Simulation summary

[DFT (r2SCAN)] Hg₂Zn₄SeTe₅ (space group P3m1, no. 156) (remark: doubtful: so small a gap may close between the k-points): calculated E_gap = 0.07 eV
[r2SCAN+D3(BJ)] SiH₄ (space group I-43m, no. 217), (111) in-plane biaxial strain of -1.6% (remark: doubtful): electron band mass = 0.83 mₑ